DFT results

V2AlC [P63/mmc], Cl trapped at a vacancy of Al, Cl next to 3 V; RPBE on rescaled r2SCAN geometries (remark: not checked against measurements); interstitial Cl–vacancy binding energy without zero-point correction (positive = attractive) 3.65 eV; trapping energy of interstitial chlorine at the vacancy (positive if trapping is favourable, including r2SCAN zero-point energy) 3.67 eV
CNb [Fm-3m], V_Nb–Cl complex, Cl next to 5 Nb and 9 C, host C displaced off the lattice sites; r2SCAN+rVV10 on rescaled r2SCAN geometries (remark: not checked against measurements; the small cell strains the interstitial, raising its energy); interstitial Cl–vacancy binding energy without zero-point correction (positive = attractive) 5.19 eV; trapping energy of interstitial chlorine at the vacancy (positive if trapping is favourable, including r2SCAN zero-point energy) 5.20 eV
AlCTa2 [P6_3/mmc], V_C–Cl complex, Cl next to 6 Ta and 6 C; PBEsol on rescaled r2SCAN geometries (remark: not checked against measurements; a site further from the vacancy may bind it more); interstitial Cl–vacancy binding energy without zero-point correction (positive = attractive) -0.79 eV; trapping energy of interstitial chlorine at the vacancy (positive if trapping is favourable, including r2SCAN zero-point energy) -0.80 eV